DFT results

We ran PET-MAD-S 1.6 (machine-learned potential) on Cd3Zn2SeTe4 (Imm2) and found that its ΔE_f is -0.61 eV/atom. We ran r2SCAN meta-GGA on Sr2MoWO6 (C2/m) and found that its ΔE_f is -2.64 eV/atom. When CaNiAsN (P4/nmm) is calculated with HSE06 hybrid DFT (remark: doubtful: it includes the strain energy of another functional's geometry), the ΔE_f is -0.66 eV/atom. When TiMn2Ga3 (Cmmm) is calculated with DFT (PBEsol), the ΔE_f is -0.25 eV/atom. When TaMo7 (R-3m) is calculated with r2SCAN meta-GGA, the ΔE_f is -0.07 eV/atom. We ran PET-OMat-S (machine-learned potential) on Cs4PdPtNi2H12 (C2/m) and found that its ΔE_f is -0.22 eV/atom. When ZrNi4P2 (P4_2/mnm) is calculated with DFT (PBEsol), the ΔE_f is -0.91 eV/atom. We ran mBEEF on BaHfAsPO8 (Cm) (remark: doubtful: it includes the strain energy of another functional's geometry) and found that its ΔE_f is -2.88 eV/atom. When Hf3ZrW4Ag4 (I4mm) is calculated with r2SCAN meta-GGA, the ΔE_f is -0.02 eV/atom. We ran vdW-DF3-opt1 on Rb2AuBr4 (P4/mmm) and found that its ΔE_f is -1.33 eV/atom. We ran MS1 on CsInBr3 (P-1) (remark: doubtful: it includes the strain energy of another functional's geometry) and found that its ΔE_f is -1.37 eV/atom. We ran PET-OMat-S (machine-learned potential) on Y3CoTe (P2_1/m) and found that its ΔE_f is -0.65 eV/atom.